Computed values

## an O vacancy near the interface of amorphous Al2O3 on amorphous SiO2, 4.7 Å into the amorphous SiO2 from interface 1, at a site bonded to 2 Si
HSE06 results
remark: one site in one model; the carrier is trapped on other atoms nearby; its rebonding leaves an atom further out short of a bond; this method missed its lab check
isotropic 29Si hyperfine splitting constant of the atom bearing the most spin density, in the +1 charge state: -1181.0 MHz

## N-vacancy–2H complex near the interface of a Si3N4 overlayer on Si(001), 2.1 Å from interface 1 on the amorphous Si3N4 side
HSE06 results
remark: one site in one model; the passivant doesn't stay bonded at the defect; this method missed its lab check
isotropic 29Si hyperfine splitting constant of the atom bearing the most spin density, in the +2 charge state: -756.7 MHz

## near-interfacial V_O defect containing 2 added H atoms, m-HfO2(001) on a-SiO2, 6.2 Å from interface 1 on the amorphous SiO2 side
HSE06 results
remark: one site in one model; its depth differs with its charge; this method missed its lab check
isotropic 29Si hyperfine splitting constant of the atom bearing the most spin density, in the +1 charge state: -632.5 MHz

## nitrogen vacancy (V_N) in the vicinity of the Si4O5N2/Si(001) interface, layer: amorphous Si4O5N2, distance from interface 1: 1.7 Å, bonded atoms: 3 Si
HSE06 results
remark: one site in one model; the carrier is trapped on other atoms nearby; its rebonding leaves an atom further out short of a bond; this method missed its lab check
isotropic 29Si hyperfine splitting constant of the atom bearing the most spin density, in the 0 charge state: -253.7 MHz

## an N vacancy near the interface of Si3N4 on GaN(1-100), 4.1 Å into the amorphous Si3N4 from interface 2, at a site bonded to 3 Si
HSE06 results
remark: one site in one model; this method missed its lab check
isotropic 29Si hyperfine splitting constant of the atom bearing the most spin density, in the 0 charge state: -688.2 MHz

## a C vacancy with added 3 H near the interface of SiO2 on the polar faces of 4H-SiC, 3.8 Å into the 4H-SiC from interface 1, the Si face, (0001), of 4H-SiC against SiO2
HSE06 results
remark: one site in one model; this method missed its lab check
isotropic 29Si hyperfine splitting constant of the atom bearing the most spin density, in the 0 charge state: -281.8 MHz